Within r²SCAN+D3(BJ), C₄H₁₅B₁₁Br₆Sn [P-1, No. 2] is found to have an average electron effective mass of 0.96 m0.
Within DFT-HSE06, TaMoN2 [Pmm2] (Pmm2 order with 17% unlike pairs) is found to have a density of electronic states g(E) within roughly 0.4 eV on either side of the Fermi level of 0.287 states/eV per atom.
Fe₃Ni₂Pt [Cmmm, No. 65] (+2.4% shear strain between [001] and [100]) was studied in DFT-PBEsol, where its magnetization M equals 1.60 μ_B/atom.
Within DFT-r2SCAN, AlC₂GeMo₄ [P-6m2, No. 187] (-2.4% biaxial strain in the (10-10) plane) is found to have a density of electronic states g(E) within roughly 0.2 eV on either side of the Fermi level of 0.524 states/eV per atom, a total energy per atom referenced to zero strain of 19.24 meV atom⁻¹ and a half-trace of the in-plane stress tensor (compression negative) of -9.942 GPa.